{"compound": "Sc6TeSe3", "space_group": "P21/m", "method": "DFT-r2SCAN", "electronic density of states at the Fermi level N(EF) [per eV per atom]": 0.47}
{"compound": "La₃Ni₇Si₄", "space_group": "C2/m", "method": "DFT-r2SCAN", "electronic density of states at the Fermi level N(EF) [per eV per atom]": 0.75}
{"compound": "Sr3Mn4Ge4", "space_group": "I-43m", "method": "DFT-r2SCAN", "electronic density of states at the Fermi level N(EF) [per eV per atom]": 0.15}
{"compound": "Sc₂ZnAl₂", "space_group": "P4/mbm", "method": "DFT-r2SCAN", "electronic density of states at the Fermi level N(EF) [per eV per atom]": 0.38}
{"compound": "Cs2CePa2Se6", "space_group": "C2/m", "method": "r2SCAN+rVV10", "electronic density of states at the Fermi level N(EF) [per eV per atom]": 0.38}
{"compound": "Ti₂F₁₃", "space_group": "P1̄", "method": "r2SCAN+rVV10", "electronic density of states at the Fermi level N(EF) [per eV per atom]": 0.53}
{"compound": "Nb₃V₃Sn₂", "space_group": "Pmm2", "method": "DFT-r2SCAN", "electronic density of states at the Fermi level N(EF) [per eV per atom]": 0.94}
{"compound": "WNi2Si3", "space_group": "Pmc21", "method": "DFT-r2SCAN", "electronic density of states at the Fermi level N(EF) [per eV per atom]": 0.21}
{"compound": "Y₃Cu", "space_group": "Cmcm", "method": "DFT-r2SCAN", "electronic density of states at the Fermi level N(EF) [per eV per atom]": 0.82}
{"compound": "ZrGa2-type TiAl₂", "method": "DFT-r2SCAN", "electronic density of states at the Fermi level N(EF) [per eV per atom]": 0.36}
{"compound": "3R-Pr₅Ni₁₉", "method": "DFT-r2SCAN", "electronic density of states at the Fermi level N(EF) [per eV per atom]": 0.70}
{"compound": "Ca₆IrAu", "space_group": "P3̄1c", "method": "DFT-r2SCAN", "electronic density of states at the Fermi level N(EF) [per eV per atom]": 0.64}